We ran rev-vdW-DF2 on the NiCl/NiAl(110) adsorption system (Al/Ni-terminated, 7.5 AlCl/nm² preadsorbed) (slab cell with a surface area of 0.94 nm²) (remark: the layer rearranges into a higher form than its reference, and a lower one may exist) and found that its d<sub>min</sub>(Ni–Al), adsorbate Ni to surface Al is 2.42 angstrom, its minimum Ni-Ni bond length between adsorbate and surface is 2.44 angstrom, its d<sub>min</sub>(Cl–Ni), adsorbate Cl to surface Ni is 2.42 angstrom and its Ni–Cl bond length in the adsorbate is 2.17 angstrom.